{"compound": "AuAl2S3I", "space_group": "Cm", "method": "r2SCAN", "V/N [Å³/atom]": 24}
{"compound": "BeSrCaFeO6", "space_group": "F-43m", "method": "HSE06", "total magnetic moment per atom [μB/atom]": 0.4}
{"compound": "PtSi4", "space_group": "Ccce", "system": "at p = 2.5 GPa", "method": "LDA", "calculated band gap [eV]": 0.0}
{"compound": "MoP", "space_group": "P-6m2", "system": "[11-20]–[0001] shear strain: +1.2%", "method": "r2SCAN", "mean NN distance [angstrom]": 2.441, "minimum first-shell distance around Mo [angstrom]": 2.441, "largest Mo–ligand distance in the first coordination shell [angstrom]": 2.466}